Computed values

Crystal, Symmetry, Theory, Remark, Alloy formation enthalpy from the Pmm2 parent compounds In3PAs2 and In3PSb2 [meV/atom]
In6P2SbAs3, Pm, HSE06+D4, doubtful: it includes the strain energy of another functional's geometry, 7.861